When the reaction Ga* + F* + Sn(acac)2(g) → Ga(acac)* + SnF(acac)(g) at a top Ga atom (originally bonded to 3 N and 3 F) on GaN(0001), with three F for every four top Ga atoms (1.40 nm² surface cell) is calculated with ωB97M-V//r2SCAN+rVV10 (remark: not checked against measurements; the polar slab has an unscreened field), the reaction energy of the ligand's uptake is -1.90 eV.
When the reaction Al* + F* + SiBr4(g) → AlBr* + SiFBr3(g) at a top Al atom (originally bonded to 3 O and 3 F) on F-terminated α-Al2O3(0001) (15.3 F/nm²) (1.37 nm² surface cell) is calculated with RPBE//r2SCAN+rVV10 (remark: not checked against measurements), the reaction energy of the ligand's uptake is 1.16 eV.
When the reaction Al(acac)2* + F* + Sn(acac)2(g) → Al(acac)3* + SnF(acac)(g) at a top Al atom (originally bonded to 4 F and 2 O) on amorphous AlOF (after surface restructuring, in a cell of 1.39 nm²) is calculated with RPBE//r2SCAN+rVV10 (remark: not checked against measurements; a state may be metastable; crowded by its periodic images; one site of one small amorphous model), the reaction energy of the ligand's uptake is 1.00 eV.
When the reaction Ga* + F* + HCl(g) → GaCl* + HF(g) at a top Ga atom (originally bonded to 5 F) on amorphous GaF3 (1.39 nm² surface cell) is calculated with HSE06-D3(BJ)//r2SCAN+rVV10 (remark: not checked against measurements; one site of one small amorphous model), the reaction energy of the ligand's uptake is -0.46 eV.
When the reaction Ga* + NMe3(g) → Ga(NMe3)* at a top Ga atom (originally bonded to 3 F and 2 O) on fluorinated β-Ga2O3(010), with 11.6 F per nm² (1.37 nm² cell) is calculated with rev-vdW-DF2//r2SCAN+rVV10 (remark: not checked against measurements; the surface is metastable, as it has a lower form), the reaction energy of the ligand's uptake is -1.66 eV.
We ran r2SCAN+rVV10 on the reaction Cu* + Cl* + Hacac(g) → Cu(acac)* + HCl(g) at a top Cu atom (originally bonded to 4 Cl) on CuCl2 surface with (001) orientation (1.67 nm² surface cell) (remark: not checked against measurements; a lower magnetic state may exist) and found that its reaction energy of the ligand's uptake is 1.13 eV.
When the reaction Sc(HCOO)* + F* + HCOOH(g) → Sc(HCOO)2* + HF(g) at a top Sc atom (originally bonded to 5 F) on ScF3(100) at its fivefold site (1.62 nm² cell) is calculated with RPBE//r2SCAN+rVV10 (remark: not checked against measurements; a state may be metastable), the reaction energy of the ligand's uptake is 0.56 eV.
When the reaction Hf* + F* + HNMe2(g) → Hf(NMe2)* + HF(g) at a top Hf atom (originally bonded to already come out onto the surface, 6.3 Å from its site, and has 6 F) on F-terminated m-HfO2(-111) (18.3 F nm⁻²) (after surface restructuring, in a cell of 1.31 nm²) is calculated with HSE06-D3(BJ)//r2SCAN+rVV10 (remark: not checked against measurements; the surface has many rebuilt forms, and lower ones may exist; the surface is metastable, as it has a lower form), the reaction energy of the ligand's uptake is 0.85 eV.
We ran RPBE//r2SCAN+rVV10 on the reaction HfBr3* + F* + HBr(g) → HfBr4* + HF(g) at a top Hf atom (originally bonded to 6 F) on amorphous HfF4 (1.39 nm² surface cell) (remark: not checked against measurements; a state may be metastable; one site of one small amorphous model) and found that its reaction energy of the ligand's uptake is 0.96 eV.
When the reaction In(NMe2)* + F* + HNMe2(g) → In(NMe2)2* + HF(g) at a top In atom (originally bonded to 6 F) on InF3 surface with (01-12) orientation (1.17 nm² surface cell) is calculated with RPBE//r2SCAN+rVV10 (remark: not checked against measurements), the reaction energy of the ligand's uptake is 1.59 eV.
We ran rev-vdW-DF2//r2SCAN+rVV10 on the reaction HfBr* + F* + SiBr4(g) → HfBr2* + SiFBr3(g) at a top Hf atom (originally bonded to 6 F) on amorphous HfOF2 (1.39 nm² cell) (remark: not checked against measurements; one site of one small amorphous model) and found that its reaction energy of the ligand's uptake is -0.24 eV.
When the reaction Zr(C2H5)2* + F* + Zn(C2H5)2(g) → Zr(C2H5)3* + ZnF(C2H5)(g) at a top Zr atom (originally bonded to already come out onto the surface, 6.4 Å from its site, and has 6 F) on fluorinated monoclinic ZrO2(-111), with 18.0 F per nm² (in a rebuilt form of the surface, 1.33 nm² cell) is calculated with r2SCAN+rVV10 (remark: not checked against measurements; includes a rearrangement of the surface; the surface has many rebuilt forms, and lower ones may exist; the surface is metastable, as it has a lower form), the reaction energy of the ligand's uptake is 1.58 eV.
When the reaction AlI2* + F* + SiI4(g) → AlI3* + SiFI3(g) at a top Al atom (originally bonded to 5 F) on amorphous AlF3 (1.39 nm² surface cell) is calculated with ωB97M-V//r2SCAN+rVV10 (remark: not checked against measurements; a state may be metastable; one site of one small amorphous model), the reaction energy of the ligand's uptake is 0.95 eV.
When the reaction Sn(acac)* + F* + Hacac(g) → Sn(acac)2* + HF(g) at a top Sn atom (originally bonded to 6 F) on SnF4(001) (1.65 nm² cell) is calculated with HSE06-D3(BJ)//r2SCAN+rVV10 (remark: not checked against measurements), the reaction energy of the ligand's uptake is 0.17 eV.
We ran r2SCAN+rVV10 on the reaction RuCl2(CO)2* + CO(g) → RuCl2(CO)3* at the added Ru atom (originally bonded to 3 Ru) on Ru(0001) with an adatom (1.57 nm² cell) (remark: not checked against measurements; a ligand lies nearer to the terrace than to the adatom; a state may be metastable; its electronic state is in doubt) and found that its reaction energy of the ligand's uptake is -1.44 eV.
We ran rev-vdW-DF2//r2SCAN+rVV10 on the reaction Zn* + F* + H2(g) → ZnH* + HF(g) at a top Zn atom (originally bonded to 4 F and 1 O) on fluorinated wurtzite ZnO(10-10) with 11.9 F/nm² (1.34 nm² surface cell) (remark: not checked against measurements; a state may be metastable; the surface is metastable, as it has a lower form) and found that its reaction energy of the ligand's uptake is 0.92 eV.
We ran rev-vdW-DF2//r2SCAN+rVV10 on the reaction La(C2H5)* + F* + C2H6(g) → La(C2H5)2* + HF(g) at a top La atom (originally bonded to 9 F) on LaF3 surface with (0001) orientation (1.33 nm² surface cell) (remark: not checked against measurements; a state may be metastable) and found that its reaction energy of the ligand's uptake is 3.03 eV.
When the reaction Hf(OCH3)2* + F* + CH3OH(g) → Hf(OCH3)3* + HF(g) at a top Hf atom (originally bonded to 6 F) on HfF4 surface with (100) orientation (1.52 nm² surface cell) is calculated with rev-vdW-DF2//r2SCAN+rVV10 (remark: not checked against measurements; a state may be metastable), the reaction energy of the ligand's uptake is 0.44 eV.
When the reaction Y* + F* + Hhfac(g) → Y(hfac)* + HF(g) at a top Y atom (originally bonded to 3 O and 3 F) on F-covered bixbyite Y2O3(111) with 3.1 F atoms per nm² (1.94 nm² surface cell) is calculated with RPBE//r2SCAN+rVV10 (remark: not checked against measurements; a state may be metastable), the reaction energy of the ligand's uptake is 1.34 eV.
When the reaction Sn(acac)3* + F* + Hacac(g) → Sn(acac)4* + HF(g) at a top Sn atom (originally bonded to 5 O and 1 F) on fluorinated rutile SnO2(110), with 9.3 F per nm² (1.29 nm² cell) is calculated with HSE06-D3(BJ)//r2SCAN+rVV10 (remark: not checked against measurements; a state may be metastable; crowded by its periodic images; sensitive to the slab's thickness), the reaction energy of the ligand's uptake is 1.24 eV.
When the reaction Si* + F* + Hacac(g) → Si(acac)* + HF(g) at a top Si atom (originally bonded to 3 O and 1 F) on α-cristobalite SiO2(101) at a surface fluorine density of 4.9 nm⁻² (1.63 nm² surface cell) is calculated with r2SCAN+rVV10 (remark: not checked against measurements), the reaction energy of the ligand's uptake is 0.46 eV.
We ran r2SCAN+rVV10 on the reaction Ca* + F* + SiCl4(g) → CaCl* + SiFCl3(g) at a top Ca atom (originally bonded to 7 F) on CaF2 surface with (111) orientation (1.52 nm² surface cell) (remark: not checked against measurements) and found that its reaction energy of the ligand's uptake is -0.73 eV.
We ran r2SCAN+rVV10 on the reaction Cu* + Cl* + CH3COOH(g) → Cu(CH3COO)* + HCl(g) at a top Cu atom (originally bonded to 3 Cl) on CuCl surface with (110) orientation (1.60 nm² surface cell) (remark: not checked against measurements; the whole slab distorted, so it may not be the real surface) and found that its reaction energy of the ligand's uptake is 0.46 eV.
When the reaction ZrCl* + F* + HCl(g) → ZrCl2* + HF(g) at a top Zr atom (originally bonded to 6 F) on amorphous ZrF4 (1.39 nm² cell) is calculated with RPBE//r2SCAN+rVV10 (remark: not checked against measurements; a state may be metastable; one site of one small amorphous model), the reaction energy of the ligand's uptake is 0.65 eV.